We ran r2SCAN+rVV10 on melt-quenched amorphous Si:H (26 at.% H, 1.986 g/cc) (remark: a learned potential made the glass; this method failed its lab check; its conductivities tend to be low) and found that its vibrational thermal conductivity at 100 K in the Allen–Feldman model is 0.335 W m-1 K-1, its vibrational thermal conductivity at 150 K in the Allen–Feldman model is 0.429 W m-1 K-1, its vibrational thermal conductivity at 200 K in the Allen–Feldman model is 0.485 W m-1 K-1, its vibrational thermal conductivity at 250 K in the Allen–Feldman model is 0.519 W m-1 K-1, its vibrational thermal conductivity at 400 K in the Allen–Feldman model is 0.565 W m-1 K-1 and its vibrational thermal conductivity at 500 K in the Allen–Feldman model is 0.578 W m-1 K-1.
When melt-quenched amorphous HfAlO$_{x}$ (Hf:Al = 62:38) is calculated with r2SCAN+rVV10 (remark: a learned potential made the glass; this method failed its lab check; its conductivities tend to be low), the vibrational thermal conductivity at 100 K in the Allen–Feldman model is 0.385 W m-1 K-1, the vibrational thermal conductivity at 150 K in the Allen–Feldman model is 0.557 W m-1 K-1, the vibrational thermal conductivity at 200 K in the Allen–Feldman model is 0.694 W m-1 K-1, the vibrational thermal conductivity at 250 K in the Allen–Feldman model is 0.799 W m-1 K-1, the vibrational thermal conductivity at 400 K in the Allen–Feldman model is 0.975 W m-1 K-1 and the vibrational thermal conductivity at 500 K in the Allen–Feldman model is 1.03 W m-1 K-1.
When amorphous Sb39As22Te39 is calculated with r2SCAN+rVV10 (remark: a learned potential made the glass; this method failed its lab check; its conductivities tend to be low), the vibrational thermal conductivity at 100 K in the Allen–Feldman model is 0.148 W m-1 K-1, the vibrational thermal conductivity at 150 K in the Allen–Feldman model is 0.154 W m-1 K-1, the vibrational thermal conductivity at 200 K in the Allen–Feldman model is 0.156 W m-1 K-1, the vibrational thermal conductivity at 250 K in the Allen–Feldman model is 0.157 W m-1 K-1, the vibrational thermal conductivity at 400 K in the Allen–Feldman model is 0.158 W m-1 K-1 and the vibrational thermal conductivity at 500 K in the Allen–Feldman model is 0.159 W m-1 K-1.
When amorphous Zn74Ga26 oxide is calculated with r2SCAN+rVV10 (remark: a learned potential made the glass; this method failed its lab check; its conductivities tend to be low), the vibrational thermal conductivity at 600 K in the Allen–Feldman model is 0.866 W m-1 K-1.
We ran r2SCAN+rVV10 on melt-quenched amorphous InSiSnO$_{x}$ (In:Si:Sn = 84:10:6) (remark: a learned potential made the glass; this method failed its lab check; its conductivities tend to be low) and found that its vibrational thermal conductivity at 600 K in the Allen–Feldman model is 0.820 W m-1 K-1.
We ran r2SCAN+rVV10 on amorphous Sb7S50Te43 (remark: a learned potential made the glass; this method failed its lab check; its conductivities tend to be low) and found that its vibrational thermal conductivity at 600 K in the Allen–Feldman model is 0.149 W m-1 K-1.
We ran r2SCAN+rVV10 on melt-quenched amorphous SiGeCaO$_{x}$ (Si:Ge:Ca = 55:34:11) (remark: a learned potential made the glass; this method failed its lab check; its conductivities tend to be low) and found that its vibrational thermal conductivity at 100 K in the Allen–Feldman model is 0.401 W m-1 K-1, its vibrational thermal conductivity at 150 K in the Allen–Feldman model is 0.528 W m-1 K-1, its vibrational thermal conductivity at 200 K in the Allen–Feldman model is 0.608 W m-1 K-1, its vibrational thermal conductivity at 250 K in the Allen–Feldman model is 0.663 W m-1 K-1, its vibrational thermal conductivity at 400 K in the Allen–Feldman model is 0.759 W m-1 K-1 and its vibrational thermal conductivity at 500 K in the Allen–Feldman model is 0.794 W m-1 K-1.
When melt-quenched amorphous AlHfSrYO$_{x}$ (Al:Hf:Sr:Y = 39:25:21:15) is calculated with r2SCAN+rVV10 (remark: a learned potential made the glass; this method failed its lab check; its conductivities tend to be low), the vibrational thermal conductivity at 600 K in the Allen–Feldman model is 0.900 W m-1 K-1.
We ran r2SCAN+rVV10 on melt-quenched amorphous SiC (atomic ratio Si:C = 86:14, 2.431 g/cc) (remark: a learned potential made the glass; this method failed its lab check; its conductivities tend to be low) and found that its vibrational thermal conductivity at 600 K in the Allen–Feldman model is 0.790 W m-1 K-1.
We ran r2SCAN+rVV10 on amorphous Sb22Te65Se13 (remark: a learned potential made the glass; this method failed its lab check; its conductivities tend to be low) and found that its vibrational thermal conductivity at 100 K in the Allen–Feldman model is 0.148 W m-1 K-1, its vibrational thermal conductivity at 150 K in the Allen–Feldman model is 0.154 W m-1 K-1, its vibrational thermal conductivity at 200 K in the Allen–Feldman model is 0.156 W m-1 K-1, its vibrational thermal conductivity at 250 K in the Allen–Feldman model is 0.157 W m-1 K-1, its vibrational thermal conductivity at 400 K in the Allen–Feldman model is 0.158 W m-1 K-1 and its vibrational thermal conductivity at 500 K in the Allen–Feldman model is 0.158 W m-1 K-1.
We ran r2SCAN+rVV10 on amorphous Ge14Te36S25Se25 (remark: a learned potential made the glass; this method failed its lab check; its conductivities tend to be low) and found that its vibrational thermal conductivity at 600 K in the Allen–Feldman model is 0.133 W m-1 K-1.
We ran r2SCAN+rVV10 on melt-quenched amorphous SnInAlGaO$_{x}$ (Sn:In:Al:Ga = 29:28:25:18) (remark: a learned potential made the glass; this method failed its lab check; its conductivities tend to be low) and found that its vibrational thermal conductivity at 100 K in the Allen–Feldman model is 0.413 W m-1 K-1, its vibrational thermal conductivity at 150 K in the Allen–Feldman model is 0.559 W m-1 K-1, its vibrational thermal conductivity at 200 K in the Allen–Feldman model is 0.663 W m-1 K-1, its vibrational thermal conductivity at 250 K in the Allen–Feldman model is 0.737 W m-1 K-1, its vibrational thermal conductivity at 400 K in the Allen–Feldman model is 0.857 W m-1 K-1 and its vibrational thermal conductivity at 500 K in the Allen–Feldman model is 0.894 W m-1 K-1.